formula, space group, functional, remark, total energy with respect to the Pmm2 configuration with 44% unlike-atom pairs [meV per atom]
TaHfW2N4, "Cm, no. 8", rSCAN, doubtful: it includes the strain energy of another functional's geometry, -4.245